| formula | symmetry | theory | mean surface energy of the equilibrium shape, from slabs that a learned potential relaxed and DFT didn't [J/m²] | share of the equilibrium shape on its main form of face, from slabs that a learned potential relaxed and DFT didn't [%] | flatness of the equilibrium shape, from slabs that a learned potential relaxed and DFT didn't | elongation of the equilibrium shape, from slabs that a learned potential relaxed and DFT didn't | sphericity of the equilibrium shape, from slabs that a learned potential relaxed and DFT didn't |
|---|---|---|---|---|---|---|---|
| monoclinic Ir3SrO6 | C2/m, no. 12 | a learned potential, on slabs that it relaxed and DFT didn't | 1.35 | 26 | 1.58 | 1.05 | 0.90 |